When an O atom (neighbours Ga at 1.87 Å (which has 4 O), Ga at 1.91 Å (6 O), In at 2.02 Å (4 O)) in In-Ga-Zn oxide (amorphous, 1:4:1 metal atomic ratio) (defect-free, melt-quenched sample 6, broadened by 1 eV, energy scale aligned to the experimental peak of ZnO) is calculated with r2SCAN with a full core hole (remark: such values missed their lab check; a learned potential made the glass), the oxygen K-edge XAS onset (0.25 Mb cross-section threshold) is 531.70 eV, the normalized first moment of the O K-edge XAS spectrum over 528–548 eV is 539.05 eV, the O K-edge XAS peak position (1st of 5 peaks) is 535.3 eV, the hν at the 2nd of 5 O K-edge absorption maxima is 536.8 eV, the photon energy at the 3rd of 5 O K-edge absorption maxima is 538.0 eV and the 4th peak energy in O K-XANES (of 5 peaks) is 541.6 eV.

When an O atom (neighbours In at 2.08 Å (which has 5 O), In at 2.15 Å (6 O), In at 2.19 Å (6 O), In at 2.23 Å (6 O)) in In-Zn-O in the amorphous phase (In:Zn at. ratio 2:1) (defect-free, melt-quenched sample 4, broadened by 1 eV, energy scale aligned to the experimental peak of ZnO) is calculated with r2SCAN with half a core hole (remark: such values missed their lab check; a learned potential made the glass), the oxygen K-edge XAS onset (0.25 Mb cross-section threshold) is 531.80 eV, the normalized first moment of the O K-edge XAS spectrum over 528–548 eV is 538.61 eV, the O K-edge XAS peak position (1st of 2 peaks) is 534.0 eV and the hν at the 2nd of 2 O K-edge absorption maxima is 539.3 eV.